{"compound": "BCl6Y4", "space_group": "Pbam", "method": "r²SCAN+rVV10", "shortest Y–B distance [Å]": 2.52, "shortest Y–Cl distance [Å]": 2.73}